Calculated properties

compound, symmetry, case, method, result
Ga₇AlAs₈, "F4̄3m, No. 216", "Ca(Ga), ordered alloy, 24g site, 4 As neighbours at a mean 2.46 Å", r2SCAN, "net atomic charge of Ca from Bader analysis, defect charge state 0 1.41 e; net atomic charge of Ca from Bader analysis, defect charge state -1 1.39 e"
cristobalite-like GeSe2, I-42d, Ca on Ge's site, r2SCAN+rVV10, "net atomic charge of Ca from Bader analysis, defect charge state 0 1.48 e; net atomic charge of Ca from Bader analysis, defect charge state -2 1.47 e"